Calculated properties

r²SCAN predicts that the (110) facet of Pd$_{4}$Pt$_{4}$Bi (No. 139) has a work function of 4.5 eV. r²SCAN predicts that the (411) surface of AgCd8 (I4/mmm) has a work function of 4.0 eV. r²SCAN gives the (010) facet of Ca$_{5}$Au$_{2}$Pb$_{4}$ (No. 55) a work function of 3.3 eV. r²SCAN predicts that the (021) facet of ScNiAl$_{2}$ (No. 63) (treated as non-magnetic) has a work function of 3.9 eV.